luzonite-type Ga₃AlAs₄, tantalum replacing aluminum (Ta_Al), an ordered alloy, with the pure elements as reservoirs
functional: r2SCAN with HSE06 band edges
remark: not checked against measurements
formation energy with the Fermi level at midgap: 2.60 eV
most stable charge state with the Fermi level at midgap: 0.00 e

hexagonal molybdenum ditelluride, manganese interstitial defect (Mnᵢ), with the pure elements as reservoirs
functional: r2SCAN+rVV10 with HSE06 band edges
remark: a lower state may be missing; not checked against measurements
formation energy with the Fermi level at midgap: 0.88 eV
most stable charge state with the Fermi level at midgap: 0.00 e

rhombohedral Bi2Se3 (R-3m), In on Bi's site, with the pure elements as reservoirs
functional: r2SCAN+rVV10 with HSE06 band edges
remark: not checked against measurements
formation energy with the Fermi level at midgap: -0.47 eV
most stable charge state with the Fermi level at midgap: 0.00 e

Zn₄SeS₃ (P4̄3m), phosphorus replacing sulfur (P_S), an ordered alloy, with the pure elements as reservoirs
functional: HSE06
remark: not checked against measurements
formation energy with the Fermi level at midgap: 2.03 eV
most stable charge state with the Fermi level at midgap: -1 e
ΔE_f(q = 0) with the Fermi energy at the VBM: 2.79 eV
ΔE_f(q = -1) with the Fermi energy at the VBM: 3.55 eV

trigonal tellurium (P3₁21), gold interstitial defect (Auᵢ), with the pure elements as reservoirs
functional: r2SCAN+rVV10 with HSE06 band edges
remark: an unsure finite-size correction; a lower state may be missing; not checked against measurements
formation energy with the Fermi level at midgap: 1.05 eV
most stable charge state with the Fermi level at midgap: 1 e

hafnium silicate (I4₁/amd), manganese interstitial defect (Mnᵢ), in the growth that favours it most, with chemical potentials relative to the elements of -0.03 eV for Mn
functional: r2SCAN with HSE06 band edges
remark: a lower state may be missing; not checked against measurements
formation energy with the Fermi level at midgap: 3.10 eV

GaAl₃P₄ (P4̄3m), manganese replacing aluminum (Mn_Al), an ordered alloy, with the pure elements as reservoirs
functional: rev-vdW-DF2 with HSE06 band edges
remark: not checked against measurements
formation energy with the Fermi level at midgap: 1.83 eV
most stable charge state with the Fermi level at midgap: -1 e

Al₂SbAs (P4̄m2), germanium replacing antimony (Ge_Sb), an ordered alloy, with the pure elements as reservoirs
functional: r2SCAN+rVV10 with HSE06 band edges
remark: not checked against measurements
formation energy with the Fermi level at midgap: 0.83 eV
most stable charge state with the Fermi level at midgap: -1 e

GaAl₇N₈ (Cm), silver replacing gallium (Ag_Ga), an ordered alloy, with the pure elements as reservoirs
functional: HSE06
remark: not checked against measurements
formation energy with the Fermi level at midgap: 5.64 eV
most stable charge state with the Fermi level at midgap: -2 e
ΔE_f(q = +1) with the Fermi energy at the VBM: 5.74 eV
ΔE_f(q = 0) with the Fermi energy at the VBM: 6.68 eV
ΔE_f(q = -1) with the Fermi energy at the VBM: 8.41 eV
ΔE_f(q = -2) with the Fermi energy at the VBM: 10.87 eV

GaAlSb₂ (P4̄m2), magnesium replacing aluminum (Mg_Al), an ordered alloy, with the pure elements as reservoirs
functional: rev-vdW-DF2 with HSE06 band edges
remark: not checked against measurements
formation energy with the Fermi level at midgap: 0.18 eV
most stable charge state with the Fermi level at midgap: -1 e

BiSbTe3 (P2/m), interstitial F, an ordered alloy, with the pure elements as reservoirs
functional: HSE06
remark: an unsure finite-size correction; a lower state may be missing; not checked against measurements
formation energy with the Fermi level at midgap: -2.03 eV
most stable charge state with the Fermi level at midgap: -1 e
ΔE_f(q = +1) with the Fermi energy at the VBM: -1.95 eV
ΔE_f(q = -1) with the Fermi energy at the VBM: -1.71 eV

1T-hafnium disulfide, tellurium replacing sulfur (Te_S), with the pure elements as reservoirs
functional: r2SCAN+rVV10 with HSE06 band edges
remark: not checked against measurements
formation energy with the Fermi level at midgap: 1.44 eV
most stable charge state with the Fermi level at midgap: 0.00 e

tetragonal barium titanate, erbium replacing titanium (Er_Ti), with the pure elements as reservoirs
functional: HSE06
remark: the perfect host is probably unstable at 0 K; a hybrid suits this metal reservoir poorly; the guest's 4f shell is frozen; not checked against measurements
formation energy with the Fermi level at midgap: 0.94 eV
most stable charge state with the Fermi level at midgap: -1 e
ΔE_f(q = -1) with the Fermi energy at the VBM: 2.61 eV

ceria (CeO₂) (Fm3̄m), iron interstitial defect (Feᵢ), with the pure elements as reservoirs
functional: HSE06
remark: a lower state may be missing; a hybrid suits this metal reservoir poorly; not checked against measurements
formation energy with the Fermi level at midgap: -0.24 eV
most stable charge state with the Fermi level at midgap: 2 e
ΔE_f(q = +5) with the Fermi energy at the VBM: -6.80 eV
ΔE_f(q = +4) with the Fermi energy at the VBM: -6.23 eV
ΔE_f(q = +3) with the Fermi energy at the VBM: -5.55 eV
ΔE_f(q = +2) with the Fermi energy at the VBM: -3.87 eV

α-niobium dioxide (I4₁/a), phosphorus replacing oxygen (P_O), on the 16f site with 3 Nb neighbours at a mean 2.04 Å, with the pure elements as reservoirs
functional: HSE06
remark: a lower state may be missing; not checked against measurements
formation energy with the Fermi level at midgap: 6.05 eV
most stable charge state with the Fermi level at midgap: 1 e
ΔE_f(q = +1) with the Fermi energy at the VBM: 5.30 eV
ΔE_f(q = -1) with the Fermi energy at the VBM: 7.45 eV

MgZn₇Se₈ (F4̄3m), boron replacing selenium (B_Se), an ordered alloy, on the 16e site with 4 Zn neighbours at a mean 2.47 Å, with the pure elements as reservoirs
functional: rev-vdW-DF2 with HSE06 band edges
remark: not checked against measurements
formation energy with the Fermi level at midgap: 5.44 eV
most stable charge state with the Fermi level at midgap: -1 e

Zn2SnO4 (P4122), Pd on Sn's site, with the pure elements as reservoirs
functional: rev-vdW-DF2 with HSE06 band edges
remark: not checked against measurements
formation energy with the Fermi level at midgap: 3.57 eV
most stable charge state with the Fermi level at midgap: 0.00 e

zinc-blende gallium phosphide (F4̄3m), gold interstitial defect (Auᵢ), with the pure elements as reservoirs
functional: r2SCAN with HSE06 band edges
remark: a lower state may be missing; not checked against measurements
formation energy with the Fermi level at midgap: 3.17 eV
most stable charge state with the Fermi level at midgap: 1 e

YAG garnet, bromine replacing oxygen (Br_O), with the pure elements as reservoirs
functional: r2SCAN with HSE06 band edges
remark: not checked against measurements
formation energy with the Fermi level at midgap: 5.88 eV
most stable charge state with the Fermi level at midgap: 1 e

Ga₇AlAs₈ (F4̄3m), ruthenium replacing gallium (Ru_Ga), an ordered alloy, on the 4a site with 4 As neighbours at a mean 2.46 Å, with the pure elements as reservoirs
functional: HSE06
remark: a hybrid suits this metal reservoir poorly; not checked against measurements
formation energy with the Fermi level at midgap: 2.11 eV
most stable charge state with the Fermi level at midgap: 0.00 e
ΔE_f(q = +1) with the Fermi energy at the VBM: 1.43 eV
ΔE_f(q = 0) with the Fermi energy at the VBM: 2.11 eV
ΔE_f(q = -1) with the Fermi energy at the VBM: 3.47 eV

MgZn₃Se₄ (P4̄3m), indium replacing magnesium (In_Mg), an ordered alloy, with the pure elements as reservoirs
functional: r2SCAN with HSE06 band edges
remark: not checked against measurements
formation energy with the Fermi level at midgap: 1.41 eV
most stable charge state with the Fermi level at midgap: 1 e

Al₇BN₈ (Cm), calcium replacing boron (Ca_B), an ordered alloy, with the pure elements as reservoirs
functional: HSE06
remark: not checked against measurements
formation energy with the Fermi level at midgap: -0.74 eV
most stable charge state with the Fermi level at midgap: -1 e
ΔE_f(q = +1) with the Fermi energy at the VBM: 1.14 eV
ΔE_f(q = 0) with the Fermi energy at the VBM: 1.28 eV
ΔE_f(q = -1) with the Fermi energy at the VBM: 1.78 eV

Mg₃CdTe₄ (P4̄3m), lithium replacing magnesium (Li_Mg), an ordered alloy, with the pure elements as reservoirs
functional: r2SCAN+rVV10 with HSE06 band edges
remark: not checked against measurements
formation energy with the Fermi level at midgap: 0.52 eV
most stable charge state with the Fermi level at midgap: -1 e

zinc-blende ZnS (F4̄3m), niobium replacing zinc (Nb_Zn), with the pure elements as reservoirs
functional: HSE06
remark: a hybrid suits this metal reservoir poorly; not checked against measurements
formation energy with the Fermi level at midgap: 1.39 eV
most stable charge state with the Fermi level at midgap: 1 e
ΔE_f(q = +3) with the Fermi energy at the VBM: -1.25 eV
ΔE_f(q = +2) with the Fermi energy at the VBM: -1.03 eV
ΔE_f(q = +1) with the Fermi energy at the VBM: -0.29 eV
ΔE_f(q = 0) with the Fermi energy at the VBM: 2.41 eV